surface reaction Ir(acac)(CO)2* → Ir(CH3C(O)CC(CH3)O)(CO)2* + H* on the Ir(211) surface carrying 2.2 preadsorbed B per square nanometre, 1.82 nm² cell, acac: acetylacetonate by rev-vdW-DF2 → C-H distance in the transition state (breaking bond) 1.50 Å, magnitude of the transition state's imaginary frequency (rigid slab) 859 cm-1, net Bader charge on the adsorbate in the transition state -0.29 e, zero-point correction to the forward barrier -0.17 eV
cyclo[CCH2CH2CHCCHCH2CH]* → cyclo[CCHCH2CHCCHCH2CH]* + H* on Pt(111) by rev-vdW-DF2 → C-H distance in the transition state (breaking bond) 1.58 Å, magnitude of the transition state's imaginary frequency (rigid slab) 787 cm-1, net Bader charge on the adsorbate in the transition state 0.05 e, zero-point correction to the forward barrier -0.14 eV
CH3CH2I* → CH2CH2I* + H* on Rh(111) with 2.5 Me-amd per nm², 1.57 nm² cell, Me-amd: N,N'-dimethylacetamidinate by rev-vdW-DF2 (remark: a reactant or product has no intact minimum) → C-H distance in the transition state (breaking bond) 1.45 Å, magnitude of the transition state's imaginary frequency (rigid slab) 802 cm-1, net Bader charge on the adsorbate in the transition state -0.23 e, zero-point correction to the forward barrier -0.16 eV
CH3CH2I* dissociation to CH3CHI* + H* on CO/Mo(110) with 10.7 CO species/nm², periodic surface cell of 1.12 square nanometres by rev-vdW-DF2 → C-H distance in the transition state (breaking bond) 1.55 Å, magnitude of the transition state's imaginary frequency (rigid slab) 871 cm-1, net Bader charge on the adsorbate in the transition state -0.02 e, zero-point correction to the forward barrier -0.17 eV